According to HSE06, Be on the Ga site next to In on the Ga site in beta-Ga₂O₃ (charge +1, spin 1, on the Ga site with 4 O at a mean 1.84 Å and the Ga site with 6 O at a mean 2.00 Å, about C1 symmetry, nucleus: Ga with 6 O at 1.91 to 2.16 Å, 2.16 Å from the atom with the most spin) (remark: the isotropic part lacks core polarization) has a ⁶⁹Ga A-tensor eigenvalue of least magnitude of -16.5 MHz, a ⁶⁹Ga principal hyperfine coupling constant (second largest in magnitude) of -17.1 MHz and a ⁶⁹Ga principal hyperfine coupling constant (largest in magnitude) of -17.7 MHz.
According to HSE06, Co on the Ga site in GaN (charge +1, spin 5/2, about C3v symmetry, nucleus: Ga with 4 N at 1.93 to 1.98 Å, 3.2 Å from the atom with the most spin, mean of 6 alike) (remark: the isotropic part lacks core polarization) has a ⁶⁹Ga A-tensor eigenvalue of least magnitude of -0.38 MHz, a ⁶⁹Ga principal hyperfine coupling constant (second largest in magnitude) of -4.43 MHz and a ⁶⁹Ga principal hyperfine coupling constant (largest in magnitude) of -5.20 MHz.